{"formula": "Ag₂TiO₃", "sg": "C2/c, No. 15", "xc": "r²SCAN+U", "formation energy per atom [eV/atom]": -1.74}
{"formula": "ZrNi2B2C", "sg": "P4/nmm", "xc": "r2SCAN", "formation energy per atom [eV/atom]": -0.50}
{"formula": "Tl₂ReTcSe₄", "sg": "R-3, No. 148", "xc": "r²SCAN+rVV10", "V/N [Å3/atom]": 25.1}
{"formula": "γ′-GaSe", "sg": "R-3m, No. 166", "xc": "HSE06+D3", "calculated band gap [eV]": 1.67, "experiment": "GaSe (phase not stated): band gap = 2.0 eV"}
{"formula": "LiTiRu₂", "sg": "Fm-3m, No. 225", "xc": "r2SCAN", "V/N [Å3/atom]": 13.3}
{"formula": "Ni₃Ge₄", "sg": "C2/m, No. 12", "xc": "r2SCAN", "V/N [Å3/atom]": 14.0}
{"formula": "Li3Ba2NbN4", "sg": "Cc", "xc": "HSE06", "calculated smallest direct band-gap energy E_g,dir [eV]": 3.35, "calculated E_g^SOC [eV]": 3.27, "crystallographic density D_x [g/cm³]": 4.76, "formation energy ΔE_cp relative to the most competing phases [meV/atom]": 3}
{"formula": "Se₈S", "sg": "C2, No. 5", "xc": "HSE06", "calculated smallest direct band-gap energy E_g,dir [eV]": 2.22}
{"formula": "Sb₂Se", "sg": "P-3m1, No. 164", "xc": "r²SCAN+D4", "V/N [Å3/atom]": 29.2}
{"formula": "TiV₅N₃", "sg": "Cm, No. 8", "xc": "r2SCAN", "crystallographic density D_x [g/cm³]": 6.00, "formation energy ΔE_cp relative to the most competing phases [meV/atom]": 23, "cohesive energy E_c [eV/atom]": 5.87, "N(E_F) [per eV per atom]": 0.46}
{"formula": "tapiolite-(Mn) (MnTa₂O₆)", "xc": "HSE06, on the structure from r²SCAN+U", "high-frequency dielectric constant ε_∞": 4.81}
{"formula": "Li₁₈ZnNi₃Mn₄(CO₃)₈F₁₈", "sg": "P-1, No. 2", "xc": "r2SCAN", "V/N [Å3/atom]": 8.9}